DFT results

orthorhombic zinc diselenite in Pbcn, No. 60; PBEsol; ΔH_f -1.00 eV atom⁻¹ [measured: formation enthalpy -888.3 kJ/mol (298 K, approximate, derived from dissolution enthalpy, acid solution calorimetry)]
tetragonal ordered CdS0.5Te0.25Se0.25 in I-42m, No. 121; PBE+D3; calculated largest eigenvalue gap in the neighborhood of the Fermi level 0.698 eV; calculated energy of the lowest unoccupied state relative to the highest occupied state 0.698 eV
cubic cesium lithium chromate(1 1 0) in F-43m, No. 216, 8.7 Å film; PBE0 (remark: doubtful); calculated direct gap E_g,dir 4.255 eV
Ti2CN in P-3m1, (10-10) surface, 10.4 Å film; RPBE; electron work function 2.83 eV